Simulation summary

bare Si(100), with buckled dimers (p(2×2)), Cl atom (bonded to Si of the surface; one of 3 alike) of reacted PCl3 (split into P (on Si) and 3 × Cl (on Si)), coverage 0.85 per nm² by r²SCAN+rVV10 (remark: other products may be lower) => d(Cl–Si_surf) 2.07 Å, height z (z = 0 at the top heavy atom of the adsorbate-free surface) 1.7 Å